Computed values

Compound	Space group	Case	Theory	Remark	Defect formation enthalpy ΔHf [eV]
IrPdZnSn	I4̄m2, #119	neutral zinc on the iridium site (ZnIr), 32-atom cell, from the pure elements	hybrid DFT (HSE06)	doubtful: it includes the strain energy of another functional's geometry	1.38